Crystal  Space group  Case  Functional  Remark  Number of unpaired spins in charge state +2  Number of unpaired spins in charge state +1  m<sub>loc</sub>(Ir), q = +1, PAW-sphere projection [μB]
ordered In<sub>0.25</sub>Al<sub>0.75</sub>As  P-43m  iridium dopant on an aluminum site, atomically ordered alloy  r²SCAN  the spin is unsure  0.0  1  0.44